First-principles data

crystal	case	method	remark	¹⁷O Fermi contact term [MHz]	oxygen-17 principal hyperfine parameter A of smallest magnitude [MHz]	intermediate-magnitude principal component of the oxygen-17 hyperfine interaction [MHz]	principal value of A(¹⁷O) with the largest magnitude [MHz]
amorphous oxide with a metal composition of In:Ga:Zn = 1:4:1	O atom (neighbours Ga at 1.83 Å (which has 4 O), Ga at 1.86 Å (3 O), Ga at 1.89 Å (4 O); 4.01 Å from the defect) at an O vacancy holding one H (charge 0; as H on metal; the missing O was bonded to 1 In, 1 Ga and 1 Zn; nearest metals Zn at 2.3 Å, Ga at 2.4 Å, In at 2.6 Å, Ga at 2.9 Å and Zn at 3.1 Å)	HSE06 on r²SCAN geometries	not checked against measurements; a learned potential made the glass; this form is never the stable one in HSE06	-61.5	-47.9	-48.3	-88.1